With GGA-PBEsol, we obtain for the neutral V(Si) defect in rhombohedral ZnSiO3 (space group R32, no. 155) (supercell of 40 atoms) a mean radial displacement of the defect's first coordination shell (positive outward) of 0.219 Å and a largest host-atom relaxation distance of 0.304 Å. With GGA-PBEsol, we obtain for the neutral Se(Te) defect (site 1 of 6) in triclinic Te11Se (space group P1, no. 1) (supercell of 36 atoms) a mean radial displacement of the defect's first coordination shell (positive outward) of -0.091 Å and a largest host-atom relaxation distance of 0.106 Å. Calculations on the neutral V(As) defect (site 6 of 7) in monoclinic GaAl6As7 (gallium aluminum arsenide) (space group Cm, no. 8) (supercell of 42 atoms) with GGA-PBE yield a mean radial displacement of the defect's first coordination shell (positive outward) of -0.276 Å and a largest host-atom relaxation distance of 0.456 Å. Calculations on a neutral Ni-on-Al antisite (14-fold site) in Ru2CoNiAl4 (space group R-3m) (32-atom cell) with GGA-PBEsol yield a mean radial displacement of the defect's first coordination shell (positive outward) of -0.016 Å and a largest host-atom relaxation distance of 0.035 Å. Calculations on the neutral V(Al) defect (site 3 of 3) in monoclinic InGa2Al3N6 (indium gallium aluminum nitride) (space group Cm, no. 8) (supercell of 36 atoms) with r²SCAN yield a mean radial displacement of the defect's first coordination shell (positive outward) of 0.236 Å and a largest host-atom relaxation distance of 0.272 Å. Calculations on the neutral V(Fe) defect in marcasite FeTe2 (supercell of 24 atoms) with GGA-PBE yield a mean radial displacement of the defect's first coordination shell (positive outward) of 0.037 Å and a largest host-atom relaxation distance of 0.067 Å. With GGA-PBE, we obtain for the neutral As(Al) defect in orthorhombic Ba3AlAs3 (barium aluminum arsenide) (space group Cmce, no. 64) (supercell of 28 atoms) a mean radial displacement of the defect's first coordination shell (positive outward) of 0.121 Å and a largest host-atom relaxation distance of 0.163 Å. With GGA-PBE, we obtain for the neutral V(Cl) defect in trigonal Cs2AgCrCl6 (cesium silver chromium chloride) (space group P-3m1, no. 164) (supercell of 30 atoms) a mean radial displacement of the defect's first coordination shell (positive outward) of 0.045 Å and a largest host-atom relaxation distance of 0.378 Å.